According to HSE, Be<sub>2</sub>Si<sub>2</sub>C<sub>3</sub> (space group #119) has a HSE06 hole complexity factor of 11.6, a smallest eigenvalue of the HSE06 hole effective mass tensor of 0.47 m_e, a m<sub>h</sub>* in the heaviest direction (HSE06) of 0.65 m_e, a minimum vertical separation between the two highest valence bands near the VBM (HSE06) of 0.00 eV, an assured hole Fermi surface complexity factor (HSE06) of 9.3 and an assured hole density-of-states effective mass (HSE06) of 2.19 m_e.

According to HSE, SiC (space group #166) has a HSE06 hole complexity factor of 1.6, a smallest eigenvalue of the HSE06 hole effective mass tensor of 0.71 m_e, a minimum vertical separation between the two highest valence bands near the VBM (HSE06) of 0.02 eV, an assured hole Fermi surface complexity factor (HSE06) of 1.6 and an assured hole density-of-states effective mass (HSE06) of 1.45 m_e.

According to HSE, RhSCl (space group #186) has a HSE06 hole complexity factor of 2.6, a smallest eigenvalue of the HSE06 hole effective mass tensor of 2.33 m_e, a m<sub>h</sub>* in the heaviest direction (HSE06) of 3.36 m_e, a minimum vertical separation between the two highest valence bands near the VBM (HSE06) of 0.03 eV, an assured hole Fermi surface complexity factor (HSE06) of 2.6 and an assured hole density-of-states effective mass (HSE06) of 4.86 m_e.

At the HSE level, TlKF<sub>2</sub> (space group #129) shows a HSE06 hole complexity factor of 12.3, a smallest eigenvalue of the HSE06 hole effective mass tensor of 0.49 m_e, a minimum vertical separation between the two highest valence bands near the VBM (HSE06) of 0.10 eV, an assured hole Fermi surface complexity factor (HSE06) of 12.3 and an assured hole density-of-states effective mass (HSE06) of 3.94 m_e.

At the HSE level, RaTe (space group #225) shows a HSE06 hole complexity factor of 2.4, a smallest eigenvalue of the HSE06 hole effective mass tensor of 0.59 m_e, a m<sub>h</sub>* in the heaviest direction (HSE06) of 0.59 m_e, a minimum vertical separation between the two highest valence bands near the VBM (HSE06) of 0.00 eV, an assured hole Fermi surface complexity factor (HSE06) of 2.4 and an assured hole density-of-states effective mass (HSE06) of 1.06 m_e.

At the HSE level, tetragonal ZrOS (space group P4/nmm) shows a HSE06 hole complexity factor of 1.0, a smallest eigenvalue of the HSE06 hole effective mass tensor of 0.48 m_e, a m<sub>h</sub>* in the heaviest direction (HSE06) of 1.17 m_e, a minimum vertical separation between the two highest valence bands near the VBM (HSE06) of 0.11 eV, an assured hole Fermi surface complexity factor (HSE06) of 1.0 and an assured hole density-of-states effective mass (HSE06) of 0.61 m_e.

According to HSE, rock-salt PbSe (space group Fm-3m) has a HSE06 hole complexity factor of 3.0, a smallest eigenvalue of the HSE06 hole effective mass tensor of 0.07 m_e, a m<sub>h</sub>* in the heaviest direction (HSE06) of 0.07 m_e, a minimum vertical separation between the two highest valence bands near the VBM (HSE06) of 1.58 eV, an assured hole Fermi surface complexity factor (HSE06) of 3.0 and an assured hole density-of-states effective mass (HSE06) of 0.16 m_e.

At the HSE level, Sr3PbO4 (space group Pm-3m) shows a HSE06 hole complexity factor of 0.9, a smallest eigenvalue of the HSE06 hole effective mass tensor of 0.15 m_e, a m<sub>h</sub>* in the heaviest direction (HSE06) of 0.15 m_e, an assured hole Fermi surface complexity factor (HSE06) of 0.9 and an assured hole density-of-states effective mass (HSE06) of 0.14 m_e.

At the HSE level, TiLi<sub>2</sub>O<sub>2</sub> (space group #194) shows a HSE06 hole complexity factor of 1.0, a smallest eigenvalue of the HSE06 hole effective mass tensor of 1.15 m_e, a m<sub>h</sub>* in the heaviest direction (HSE06) of 1.71 m_e, a minimum vertical separation between the two highest valence bands near the VBM (HSE06) of 0.03 eV, an assured hole Fermi surface complexity factor (HSE06) of 0.9 and an assured hole density-of-states effective mass (HSE06) of 1.27 m_e.

According to HSE, Al2BiP (space group I-42d) has a HSE06 hole complexity factor of 0.9, a smallest eigenvalue of the HSE06 hole effective mass tensor of 0.35 m_e, a m<sub>h</sub>* in the heaviest direction (HSE06) of 0.75 m_e, a minimum vertical separation between the two highest valence bands near the VBM (HSE06) of 0.08 eV, an assured hole Fermi surface complexity factor (HSE06) of 0.9 and an assured hole density-of-states effective mass (HSE06) of 0.51 m_e.

At the HSE level, SnZn<sub>2</sub>SiN<sub>4</sub> (space group #31) shows a HSE06 hole complexity factor of 3.3, a smallest eigenvalue of the HSE06 hole effective mass tensor of 0.47 m_e, a m<sub>h</sub>* in the heaviest direction (HSE06) of 7.98 m_e, a minimum vertical separation between the two highest valence bands near the VBM (HSE06) of 0.07 eV, an assured hole Fermi surface complexity factor (HSE06) of 3.3 and an assured hole density-of-states effective mass (HSE06) of 2.58 m_e.

At the HSE level, HgBeTe2 (space group I-42d) (carriers: both) shows a HSE06 hole complexity factor of 1.4, an assured hole Fermi surface complexity factor (HSE06) of 1.4 and a minimum vertical separation between the two highest valence bands near the VBM (HSE06) of 0.01 eV.

At the HSE level, W<sub>2</sub>HfO<sub>8</sub> (space group #164) shows a HSE06 hole complexity factor of 5.6, a smallest eigenvalue of the HSE06 hole effective mass tensor of 4.28 m_e, a m<sub>h</sub>* in the heaviest direction (HSE06) of 5.56 m_e, a minimum vertical separation between the two highest valence bands near the VBM (HSE06) of 0.01 eV, an assured hole Fermi surface complexity factor (HSE06) of 1.7 and an assured hole density-of-states effective mass (HSE06) of 5.54 m_e.

According to HSE, ordered Ge<sub>0.75</sub>Si<sub>0.25</sub>S<sub>2</sub> (space group #82) has a HSE06 hole complexity factor of 1.5, a smallest eigenvalue of the HSE06 hole effective mass tensor of 2.54 m_e, a m<sub>h</sub>* in the heaviest direction (HSE06) of 5.72 m_e, a minimum vertical separation between the two highest valence bands near the VBM (HSE06) of 0.00 eV, an assured hole Fermi surface complexity factor (HSE06) of 1.5 and an assured hole density-of-states effective mass (HSE06) of 3.61 m_e.

At the HSE level, Cd<sub>3</sub>Te<sub>2</sub>S (space group #36) shows a HSE06 hole complexity factor of 1.1, a smallest eigenvalue of the HSE06 hole effective mass tensor of 0.80 m_e, a m<sub>h</sub>* in the heaviest direction (HSE06) of 1.18 m_e, a minimum vertical separation between the two highest valence bands near the VBM (HSE06) of 0.02 eV, an assured hole Fermi surface complexity factor (HSE06) of 1.1 and an assured hole density-of-states effective mass (HSE06) of 1.01 m_e.

At the HSE level, HgZn2Te2I2 (space group P-4m2) (carriers: both) shows a HSE06 hole complexity factor of 0.9, an assured hole Fermi surface complexity factor (HSE06) of 0.9, a minimum vertical separation between the two highest valence bands near the VBM (HSE06) of 0.16 eV and an average effective mass of the heavier carrier (HSE06) of 0.57 m_e.

According to HSE, AlZnAsSe (space group #31) has a HSE06 hole complexity factor of 1.6, a smallest eigenvalue of the HSE06 hole effective mass tensor of 0.23 m_e, a m<sub>h</sub>* in the heaviest direction (HSE06) of 2.75 m_e, a minimum vertical separation between the two highest valence bands near the VBM (HSE06) of 0.03 eV, an assured hole Fermi surface complexity factor (HSE06) of 1.6 and an assured hole density-of-states effective mass (HSE06) of 0.64 m_e.

At the HSE level, GeSi<sub>2</sub>As<sub>3</sub> (space group #12) shows a HSE06 hole complexity factor of 5.3, a smallest eigenvalue of the HSE06 hole effective mass tensor of 0.25 m_e, a m<sub>h</sub>* in the heaviest direction (HSE06) of 8.31 m_e, a minimum vertical separation between the two highest valence bands near the VBM (HSE06) of 0.39 eV, an assured hole Fermi surface complexity factor (HSE06) of 4.7 and an assured hole density-of-states effective mass (HSE06) of 1.46 m_e.

According to HSE, BaSnO2 (space group P21/c) has a HSE06 hole complexity factor of 2.8, a smallest eigenvalue of the HSE06 hole effective mass tensor of 0.50 m_e, a m<sub>h</sub>* in the heaviest direction (HSE06) of 4.64 m_e, a minimum vertical separation between the two highest valence bands near the VBM (HSE06) of 0.00 eV, an assured hole Fermi surface complexity factor (HSE06) of 2.8 and an assured hole density-of-states effective mass (HSE06) of 1.66 m_e.

At the HSE level, V<sub>2</sub>Hg<sub>3</sub>O<sub>6</sub> (space group #14) shows a HSE06 hole complexity factor of 7.5, a smallest eigenvalue of the HSE06 hole effective mass tensor of 0.31 m_e, a minimum vertical separation between the two highest valence bands near the VBM (HSE06) of 0.00 eV, an assured hole Fermi surface complexity factor (HSE06) of 7.5 and an assured hole density-of-states effective mass (HSE06) of 3.07 m_e.

According to HSE, MgAg<sub>2</sub>Te<sub>2</sub> (space group #164) has a HSE06 hole complexity factor of 3.4, a smallest eigenvalue of the HSE06 hole effective mass tensor of 0.43 m_e, a m<sub>h</sub>* in the heaviest direction (HSE06) of 1.20 m_e, a minimum vertical separation between the two highest valence bands near the VBM (HSE06) of 0.12 eV, an assured hole Fermi surface complexity factor (HSE06) of 3.4 and an assured hole density-of-states effective mass (HSE06) of 1.70 m_e.

At the HSE level, SrGa2N2 (space group R-3m) shows a HSE06 hole complexity factor of 2.0, a smallest eigenvalue of the HSE06 hole effective mass tensor of 0.14 m_e, a m<sub>h</sub>* in the heaviest direction (HSE06) of 1.18 m_e, a minimum vertical separation between the two highest valence bands near the VBM (HSE06) of 1.31 eV, an assured hole Fermi surface complexity factor (HSE06) of 2.0 and an assured hole density-of-states effective mass (HSE06) of 0.55 m_e.

According to HSE, α-HgI<sub>2</sub> (space group #137) (carriers: both) has a HSE06 hole complexity factor of 0.8, an assured hole Fermi surface complexity factor (HSE06) of 0.8, a minimum vertical separation between the two highest valence bands near the VBM (HSE06) of 0.20 eV and an average effective mass of the heavier carrier (HSE06) of 0.63 m_e.

At the HSE level, gamma-GeTe (space group Pnma) shows a HSE06 hole complexity factor of 3.6, a smallest eigenvalue of the HSE06 hole effective mass tensor of 0.05 m_e, a m<sub>h</sub>* in the heaviest direction (HSE06) of 0.19 m_e, a minimum vertical separation between the two highest valence bands near the VBM (HSE06) of 0.05 eV, an assured hole Fermi surface complexity factor (HSE06) of 3.6 and an assured hole density-of-states effective mass (HSE06) of 0.21 m_e.